## NaLi<sub>2</sub>BrI<sub>2</sub> (I4/mmm)
PBEsol results
remark: doubtful: the cell and its end members may not have kept one structure
excess enthalpy over a mechanical mixture of I4/mmm Na<sub>3</sub>BrI<sub>2</sub> and I4/mmm Li<sub>3</sub>BrI<sub>2</sub>: 4.658 meV per atom